DFT results

When a neutral Se vacancy (next to 4 Hg) in CdHg5Se2Te4 (space group Cm) (36-atom cell) is calculated with DFT (PBEsol), the mean outward shift of the defect site's first shell of neighbours is -0.103 Å and the largest shift of a host atom is 2.201 Å.
We ran DFT (PBEsol) on a neutral iridium-site vacancy in tetragonal Ti2IrCo2PtAl2 (space group P-4m2) (32-atom supercell) and found that its mean outward shift of the defect site's first shell of neighbours is -0.106 Å and its largest shift of a host atom is 0.156 Å.
We ran DFT (r2SCAN) on a neutral Ge vacancy (site 7 of 11) in Ge11SiC4 (space group Pm) (48-atom cell) and found that its mean outward shift of the defect site's first shell of neighbours is -0.474 Å and its largest shift of a host atom is 0.677 Å.
We ran DFT (r2SCAN) on a neutral sulfur-site vacancy (2-fold site) in monoclinic In2Ga3P3S3 (space group Pm) (33-atom supercell) and found that its mean outward shift of the defect site's first shell of neighbours is -0.365 Å and its largest shift of a host atom is 0.431 Å.
We ran hybrid DFT (HSE06) on a neutral oxygen-site vacancy in rhombohedral CdCoC2O6 (space group R-3) (40-atom supercell) and found that its mean outward shift of the defect site's first shell of neighbours is -0.108 Å and its largest shift of a host atom is 0.532 Å.
When a neutral nickel antisite on the scandium site in orthorhombic ScPtPdNi (space group Pmmm) (32-atom supercell) is calculated with DFT (r2SCAN), the mean outward shift of the defect site's first shell of neighbours is -0.054 Å and the largest shift of a host atom is 0.066 Å.
We ran DFT (r2SCAN) on a neutral Ge vacancy (site 1 of 3) in Sr2Rh3PdGe4 (space group P-4m2) (30-atom cell) and found that its mean outward shift of the defect site's first shell of neighbours is 0.004 Å and its largest shift of a host atom is 0.082 Å.
We ran DFT (r2SCAN) on a neutral Bi-on-S antisite in KBiS2 (space group P-3m1) (36-atom cell) and found that its mean outward shift of the defect site's first shell of neighbours is 0.152 Å and its largest shift of a host atom is 0.272 Å.
When a neutral O vacancy (site 1 of 2) in NiCr2TiO6 (space group R3) (40-atom cell) is calculated with DFT (r2SCAN), the mean outward shift of the defect site's first shell of neighbours is -0.008 Å and the largest shift of a host atom is 0.109 Å.
When a neutral Pd vacancy in CdPd3O4 (space group Pm-3n) (32-atom cell) is calculated with DFT (r2SCAN), the mean outward shift of the defect site's first shell of neighbours is 0.092 Å and the largest shift of a host atom is 0.211 Å.
When a neutral lanthanum-site vacancy in trigonal La3RhAg2In3 (space group P31m) (27-atom supercell) is calculated with DFT (r2SCAN), the mean outward shift of the defect site's first shell of neighbours is -0.019 Å and the largest shift of a host atom is 0.130 Å.
When a neutral chlorine-site vacancy in trigonal CsMnBiCl6 (space group P312) (27-atom supercell) is calculated with DFT (r2SCAN), the mean outward shift of the defect site's first shell of neighbours is 0.048 Å and the largest shift of a host atom is 0.453 Å.
We ran r²SCAN+D3(BJ) on a neutral molybdenum-site vacancy (site 1 of 3) in trigonal Mo3VS5Se3 (space group P3m1) (36-atom supercell) and found that its mean outward shift of the defect site's first shell of neighbours is 0.006 Å and its largest shift of a host atom is 0.167 Å.
We ran DFT (r2SCAN) on a neutral zinc antisite on the silver site in tetragonal Mg2Sc2Au2AgZn (space group P-4m2) (32-atom supercell) and found that its mean outward shift of the defect site's first shell of neighbours is -0.019 Å and its largest shift of a host atom is 0.028 Å.
When a neutral cesium-site vacancy in rhombohedral Cs2SnHgBr6 (space group R-3) (30-atom supercell) is calculated with DFT (PBEsol), the mean outward shift of the defect site's first shell of neighbours is 0.045 Å and the largest shift of a host atom is 0.279 Å.
When a neutral Y vacancy in YAlN2 (space group P-4m2) (32-atom cell) is calculated with hybrid DFT (HSE06), the mean outward shift of the defect site's first shell of neighbours is 0.179 Å and the largest shift of a host atom is 0.347 Å.
When a neutral silver-site vacancy (site 4 of 4) in triclinic Ag4Al3 (space group P1) (28-atom supercell) is calculated with DFT (r2SCAN), the mean outward shift of the defect site's first shell of neighbours is -0.043 Å and the largest shift of a host atom is 0.106 Å.
When a neutral zinc-site vacancy in rhombohedral Cs4ZnAs2 (space group R-3m) (28-atom supercell) is calculated with DFT (r2SCAN), the mean outward shift of the defect site's first shell of neighbours is -0.991 Å and the largest shift of a host atom is 0.991 Å.
We ran DFT (r2SCAN) on a neutral chromium-site vacancy (site 2 of 3) in trigonal Ta3VCr7Al (space group P3m1) (36-atom supercell) and found that its mean outward shift of the defect site's first shell of neighbours is -0.101 Å and its largest shift of a host atom is 0.164 Å.
We ran r²SCAN+D3(BJ) on a neutral S vacancy (site 2 of 7) in NbMo3S7Se (space group Cm) (24-atom cell) and found that its mean outward shift of the defect site's first shell of neighbours is -0.019 Å and its largest shift of a host atom is 0.056 Å.
When a neutral rhodium antisite on the lanthanum site (9-fold site) in tetragonal La8RhGe5 (space group I-4) (28-atom supercell) is calculated with DFT (r2SCAN), the mean outward shift of the defect site's first shell of neighbours is -0.121 Å and the largest shift of a host atom is 0.805 Å.
When a neutral silver antisite on the cobalt site in tetragonal Co4AgSe8 (space group I-4m2) (26-atom supercell) is calculated with DFT (r2SCAN), the mean outward shift of the defect site's first shell of neighbours is 0.214 Å and the largest shift of a host atom is 0.262 Å.
When a neutral silver-site vacancy in rhombohedral Ca4AuAg2 (space group R-3m) (28-atom supercell) is calculated with DFT (r2SCAN), the mean outward shift of the defect site's first shell of neighbours is 0.012 Å and the largest shift of a host atom is 0.105 Å.
When a neutral titanium-site vacancy in cubic Ti2MoPd (space group Fm-3m) (32-atom supercell) is calculated with DFT (r2SCAN), the mean outward shift of the defect site's first shell of neighbours is -0.020 Å and the largest shift of a host atom is 0.034 Å.